DFT-HSE06 predicts that tetragonal Hf5Te4 (I4/m, tetragonal) has a near-Fermi-level density of states (DOS, window half-width ≈ 0.4 eV) of 0.447 states/eV per atom. SevenNet-l3i5 (machine-learned potential) gives triclinic Ru3Ag2Cu2 (P-1, triclinic) a volume per atom of 14.9 Å³/atom.